Computed values

1. Ru6PtNi2 in P-3m1, on the lattice of Fe6PtNi2: HISS (remark: doubtful: it relaxed to a cell whose proportions differ from the given one's by over 8%) calculated band gap 0.00 eV
2. MgHf2C in R3m: HSE06 density of states within about 0.2 eV of the Fermi level 0.452 states/eV per atom, mean Fermi velocity 4.552 10⁵ m/s
3. Ca4PtAg in No. 15: r2SCAN lattice constant a 9.427 Å, lattice constant b 13.66 Å, lattice constant c 6.702 Å, density 4.273 g/cm³, mean distance to the nearest neighbour 3.000 Å, β of the conventional cell 123.4 °
4. PbBiSbTe4 in No. 11: HSE06 calculated smallest direct gap 0.808 eV